According to PBEsol, Li₇Lu₂Ir₃ (space group P4/mmm, no. 123) has a V/N of 17.5 Å^3/atom.

According to r2SCAN, YPtGe2 (space group Immm) has a current spin polarization P (majority minus minority) of 0.0 %, a lowest intraband plasma frequency over all polarization directions of 2.42 eV, a largest principal value of the plasma frequency tensor of 4.15 eV, a ρλ of 25.7 10⁻¹⁶ Ω m², a ρλ along the best axis of 18.5 10⁻¹⁶ Ω m² and a worst-axis ρλ product of 44.5 10⁻¹⁶ Ω m².

At the r2SCAN level, TiPd₃Zn₂H (space group P4/mmm, no. 123) shows a density of 9.39 g cm⁻³, an energy relative to competing phases of 65 meV atom⁻¹, an energy of cohesion of 3.71 eV per atom and a density of states at the Fermi level of 0.42 per eV per atom.

According to r2SCAN, NaLaTa₂O₇ (space group I4̄m2, no. 119) has a ΔH_f of -3.18 eV per atom.

At the r2SCAN level, Ca2WO5 (space group C2/c) shows a theoretical bandgap energy of 3.60 eV.

At the r2SCAN level, Rb₂W₂O₇ (space group P2₁/c, no. 14) shows a theoretical Kane energy at the minimum direct band gap of 0.00 eV.

At the r2SCAN+rVV10 level, LuYAg2S4 (space group Imm2) shows a magnetization M of 0.00 μB/atom.

According to r2SCAN+rVV10, RaPoO₃ (space group Imma, no. 74) has a V/N of 17.3 Å^3/atom.